DFT results

Task: estimate the r2SCAN+D3(BJ)-ATM result for neutral Sc on the Te site (Sc<sub>Te</sub>) in Sc<sub>10</sub>Ge<sub>3</sub>Te<sub>3</sub> in P-62m (pure-element reservoirs, 32-atom supercell).
Answer: E<sub>form</sub> 3.6 eV

Task: estimate the r2SCAN meta-GGA result for neutral P on the Sb site (P<sub>Sb</sub>) (site 1 of 3) in ordered GaP<sub>0.125</sub>As<sub>0.5</sub>Sb<sub>0.375</sub> in Cm (pure-element reservoirs, 32-atom supercell).
Answer: E<sub>form</sub> -0.5 eV

Task: estimate the OFR2 result for a neutral vacant Sc site (Vac<sub>Sc</sub>) (12-fold site) in Sc<sub>4</sub>CSe<sub>3</sub> in Cmmm (pure-element reservoirs, 32-atom supercell) (remark: doubtful: it includes the strain energy of another functional's geometry).
Answer: E<sub>form</sub> 2.0 eV

Q: What does MACE-MPA-0 (machine-learned potential) give for a neutral vacant Cd site (Vac<sub>Cd</sub>) (site 2 of 5) in ZnCd<sub>5</sub>STe<sub>5</sub> in Pmm2 (pure-element reservoirs, 24-atom supercell)?
A: The E<sub>form</sub> is 2.0 eV.

Task: estimate the r2SCAN meta-GGA result for a neutral Te interstitial in RaMnTeO6 in P312 (27-atom cell, from the pure elements).
Answer: E<sub>form</sub> 4.8 eV

Q: What does GGA-PBEsol give for neutral interstitial Sc (Sc<sub>i</sub>) in Sc<sub>3</sub>Si<sub>5</sub> in P31m (24-atom host supercell, Sc-rich regime)?
A: The E<sub>form</sub> is 1.7 eV.

Q: What does r2SCAN+rVV10 give for a neutral vacant Al site (Vac<sub>Al</sub>) (site 2 of 5) in Al<sub>5</sub>CuNi<sub>2</sub> in R3m (pure-element reservoirs, 32-atom supercell)?
A: The E<sub>form</sub> is 0.9 eV.

Task: estimate the HSE06 hybrid DFT result for a neutral Ta-on-Ge antisite (site 1 of 2) in YGe2TaO8 in I-4 (24-atom cell, from the pure elements) (remark: doubtful: it includes the strain energy of another functional's geometry).
Answer: E<sub>form</sub> -2.2 eV

Task: estimate the MACE-MPA-0 (machine-learned potential) result for a neutral Te vacancy (site 2 of 2) in TiTe2 in P63mc (24-atom cell, Te-rich) (remark: doubtful: it includes the strain energy of another functional's geometry).
Answer: E<sub>form</sub> 1.9 eV

Q: What does GGA-PBEsol give for a neutral Ga-on-Co antisite in BaCo2Ga9 in P6/mmm (24-atom cell, from the pure elements)?
A: The E<sub>form</sub> is 3.1 eV.

Task: estimate the PET-OMat-S (machine-learned potential) result for a neutral S-on-Te antisite in ZrPtS3Te in P3m1 (24-atom cell, from the pure elements) (remark: doubtful: it includes the strain energy of another functional's geometry).
Answer: E<sub>form</sub> -0.4 eV

Task: estimate the GGA-PBEsol result for a neutral O vacancy in UO2 in Fm-3m (24-atom cell, O-rich).
Answer: E<sub>form</sub> 6.0 eV